wurtzite GaN, P–P complex (P_N–P_N), charge +1, spin 1/2, about Cs symmetry, nucleus: Ga with 4 N at 1.94 to 1.96 Å, 3.3 Å from the atom with the most spin, mean of 2 alike by DFT-HSE06 (remark: this charge is never the stable one) → e²qQ/h for ⁶⁹Ga 5.13 MHz, asymmetry of the EFG tensor 0.27, N↑ − N↓ in the atom's Voronoi cell 0.000 electrons, atomic p spin population ρ_p (PAW sphere) 0.001 electrons, d-projected spin magnetization within the atom's PAW sphere 0.001 electrons
beta-Ga2O3 [C2/m], vanadium (V, which isn't a vacancy) on Ga's site, charge 0, spin 1, on the Ga site with 6 O at a mean 2.00 Å, about Cs symmetry, nucleus: Ga with 4 O at 1.83 to 1.86 Å, 3.33 Å from the atom with the most spin, mean of 2 alike by DD-PBE0 on HSE06 geometries → e²qQ/h for ⁶⁹Ga 14.9 MHz, N↑ − N↓ in the atom's Voronoi cell 0.003 electrons